Computed values

formula & symmetry & functional & hole mass (harmonic mean over directions) [m_e] \\
\hline
Cd₂HgSSe₂ & I4̄m2 & r2SCAN & 0.155 \\